At the r²SCAN level, D019 YMg<sub>3</sub> [P6<sub>3</sub>/mmc] shows a resistivity from phonons at 300 K (in the basal plane) of 30.27 μΩ cm, a resistivity from phonons at 300 K (along c) of 33.00 μΩ cm, an electron-phonon coupling constant λ of 0.363 and an electrons' mean free path at 300 K of 5.725 nm.
At the r²SCAN level, GaTi<sub>6</sub>O [R-3] shows a resistivity from phonons at 300 K (in the basal plane) of 116.5 μΩ cm, a resistivity from phonons at 300 K (along c) of 66.99 μΩ cm, an electron-phonon coupling constant λ of 0.448 and an electrons' mean free path at 300 K of 2.237 nm.